First-principles data

Task: estimate the GGA-PBEsol result for the (010) surface plane of intermetallic Mg8Au3Bi2 [Cmmm] (d_slab = 7.3 Å).
Answer: surface energy γ 0.63 J/m2

Q: What does GGA-PBEsol give for the (11-20) surface plane of intermetallic Co3PdNi2 [P-6m2] (d_slab = 6.3 Å)?
A: The surface energy γ is 2.47 J/m2.

Task: estimate the PET-OMAD-S (machine-learned potential) result for the (100) surface plane of intermetallic Y2Pt2Bi [P4/mbm] (d_slab = 11.8 Å).
Answer: surface energy γ 1.21 J/m2

Task: estimate the HSE result for the (10-10) surface of Ti2NbRu6Al3 [P-3m1] (7.4 Å film) (remark: doubtful: it includes the strain energy of another functional's geometry).
Answer: surface energy γ 3.00 J/m2

Q: What does DFT-LDA give for the (110) surface plane of CdHgS2 (cadmium mercury sulfide) [I-42d] (d_slab = 8.3 Å) (remark: doubtful: it includes the strain energy of another functional's geometry)?
A: The surface energy γ is 0.41 J/m2.

Q: What does HSE give for the (100) surface plane of As2Ga5PSb2 [I-4m2] (d_slab = 6.2 Å)?
A: The surface energy γ is 0.64 J/m2.

Q: What does PET-OMat-S (machine-learned potential) give for the (11-20) surface of Ni3Fe [R-3m] (6.2 Å film)?
A: The surface energy γ is 2.38 J/m2.

Task: estimate the r²SCAN result for the (100) surface plane of intermetallic CaPtAl [P4/nmm] (d_slab = 10.5 Å).
Answer: surface energy γ 1.13 J/m2

Q: What does GAM give for the (100) surface of U2Pd2Sn [P4/mbm] (3.7 Å film) (remark: doubtful: it includes the strain energy of another functional's geometry)?
A: The surface energy γ is 1.29 J/m2.

Q: What does PET-MAD-S 1.6 (machine-learned potential) give for the (100) surface plane of intermetallic CaGa4 [I4/mmm] (d_slab = 6.5 Å)?
A: The surface energy γ is 0.78 J/m2.

Task: estimate the HSE result for the (110) surface plane of Sn5Te6 (tin telluride) [C2/m] (d_slab = 12.4 Å) (remark: doubtful: it includes the strain energy of another functional's geometry).
Answer: surface energy γ 0.16 J/m2

Q: What does HSEsol give for the (001) surface plane of intermetallic Nb3WMo8 [Immm] (d_slab = 9.5 Å) (remark: doubtful: it includes the strain energy of another functional's geometry)?
A: The surface energy γ is 4.00 J/m2.

Q: What does r2SCAN+SOC give for the (10-10) surface plane of L11-ordered AuCu (d_slab = 12.2 Å) (remark: doubtful: it includes the strain energy of another functional's geometry)?
A: The surface energy γ is 1.22 J/m2.

Task: estimate the DFT-LDA result for the (110) surface plane of RuH (ruthenium hydride) [Fm-3m] (d_slab = 5.6 Å) (remark: doubtful: it includes the strain energy of another functional's geometry).
Answer: surface energy γ 2.75 J/m2

Q: What does rMS-RPBEl give for the (010) surface of BiVO4 [Pbcn] (11.9 Å film) (remark: doubtful: it includes the strain energy of another functional's geometry)?
A: The surface energy γ is 0.13 J/m2.

Q: What does r2SCAN+D3(BJ) give for the (11-20) surface plane of AlIn4P4Sb [Cm] (d_slab = 8.4 Å) (remark: doubtful: it includes the strain energy of another functional's geometry)?
A: The surface energy γ is 0.68 J/m2.

Task: estimate the HSE12 result for the (110) surface plane of intermetallic Ru2PtNiAl4 [P4/mmm] (d_slab = 10.6 Å) (remark: doubtful: it includes the strain energy of another functional's geometry).
Answer: surface energy γ 2.17 J/m2

Task: estimate the r2SCAN+D3(BJ) result for the (110) surface plane of HfZr3NbN5 (hafnium zirconium niobium nitride) [I4mm] (d_slab = 4.5 Å).
Answer: surface energy γ 1.89 J/m2

Task: estimate the r2SCAN+rVV10 result for the (100) surface plane of BeZnSe2 (beryllium zinc selenide) [Pmn2_1] (d_slab = 9.5 Å) (remark: doubtful: it includes the strain energy of another functional's geometry).
Answer: surface energy γ 0.59 J/m2

Task: estimate the r²SCAN result for the (110) surface of Y3RuNi2 [P4/mmm] (9.4 Å film).
Answer: surface energy γ 1.39 J/m2

Task: estimate the r²SCAN result for the (010) surface plane of double perovskite AlCa2NbO6 (d_slab = 10.8 Å).
Answer: surface energy γ 1.54 J/m2

Q: What does MS-PBEl give for the (11-20) surface of Mg2Cd3S4Se [R3m] (6.2 Å film) (remark: doubtful: it includes the strain energy of another functional's geometry)?
A: The surface energy γ is 0.41 J/m2.

Task: estimate the r²SCAN result for the (010) surface of In3PSb2 [Cm] (20.1 Å film).
Answer: surface energy γ 0.49 J/m2

Q: What does r²SCAN give for the (100) surface of Ca2Rh2Zn [C2/c] (14.1 Å film)?
A: The surface energy γ is 1.13 J/m2.